{"compound": "NaGeI3", "space_group": "P21/m", "system": "two-dimensional crystal, 2L", "method": "optB86b-vdW", "E_vac − E_VBM [eV]": 6.0}
{"compound": "(010)-oriented CsNC surface", "space_group": "Amm2", "system": "slab thickness = 17.2 Å", "method": "HSE06", "conduction band minimum below the vacuum level [eV]": 1.0}
{"compound": "NaLiNb2Br12", "space_group": "Pc", "method": "r²SCAN+D3(BJ)-ATM+SOC", "remark": "doubtful", "m_e* [mₑ]": 2.23}
{"compound": "(010)-oriented Rb2Cs2Se3S3 surface", "space_group": "Cm", "system": "slab thickness = 8.0 Å", "method": "LDA", "E_vac − E_VBM [eV]": 4.3}
{"compound": "alpha′-Ag3In", "space_group": "Pm-3m", "system": "(111) surface, 7.2 Å film", "method": "PBEsol", "mean nearest-neighbour (NN) spacing [Å]": 2.906, "separation of the film's two opposite outermost atomic planes [Å]": 5.132, "separation of the closest pair of atoms [Å]": 2.897}
{"compound": "CdZnS2", "space_group": "R3m", "system": "copper on the zinc site (CuZn), 1 out of 7", "method": "PBEsol", "cell parameter a [Å]": 3.934, "cell length c [Å]": 19.48, "average distance from the impurity site to the 4 nearest atoms [Å]": 2.310, "relative variation of the volume per atom [%]": -0.919}
{"compound": "Al2CTe", "space_group": "R3m", "system": "(11-20) surface, 7.2 Å film", "method": "HSE06", "computed energy gap [eV]": 1.5}
{"compound": "α-KBH4", "space_group": "F-43m", "method": "PBE", "ρ [g cm⁻³]": 1.213, "mean nearest-neighbour (NN) spacing [Å]": 1.492, "separation of the closest pair of atoms [Å]": 1.229, "measured": "density = 1.178 g/cm³ (cubic)"}